DFT results

the (11-20) rhombohedral Si2GeSn surface in R3m (hydrogen-terminated film, 4.1 Å thick) was studied in DFT (PBEsol), where its IP equals 5.0 eV.
Within DFT (PBE), the (001) alpha-MnS surface in Fm-3m (slab thickness = 15.3 Å) (remark: not the ground state) is found to have a work function Φ of 4.1 eV.
Within DFT (PBE), the (11-20) surface of layered LiTiO2 in R-3m (8.6 Å film) is found to have a calculated Eg of 0.0 eV.
the (100) monoclinic RuCoNi surface in P21/m (slab thickness = 8.7 Å) was studied in DFT (PBEsol), where its density of states within about 0.2 eV of the Fermi energy equals 1.583 states/eV per atom, its spin polarisation near the Fermi level equals -16.95 % and its maximum atom-resolved spin moment equals 1.427 Bohr magnetons.
Within DFT (PBE), a neutral La vacancy in La4Mg3Zn in Im-3m (32-atom cell, from the pure elements) is found to have a ΔEf of 1.8 eV.
Within HSE06@PBE, the (0001) rhombohedral LuOF surface in R-3m (slab thickness = 18.6 Å) is found to have an IP of 7.9 eV.
Within DFT (PBEsol), the (110) surface of β-LiAl in Fd-3m (8.9 Å film) is found to have an average nearest-neighbour interatomic distance of 2.707 angstrom, an extent of the slab's atomic coordinates along the surface normal of 7.118 angstrom and a shortest interatomic distance d_min of 2.663 angstrom.
Within DFT (PBE), a (110) film of AlAs (thickness ≈ 10 Å, Sb substituted for the outermost As) is found to have an IP of 4.7 eV.